Task: estimate the r2SCAN+rVV10//rev-vdW-DF2 result for the reaction Ni(PF3)4(g) + 1/3 Si3H8(g) → NiSi(s) + 4 PF3(g) + 4/3 H2(g) (remark: this method missed its lab check, putting depositions too far uphill).
Answer: reaction free energy at 200 °C with each gas at 1 bar -1.61 eV, reaction free energy at 300 °C with each gas at 1 bar -2.18 eV and reaction free energy at 400 °C with each gas at 1 bar -2.74 eV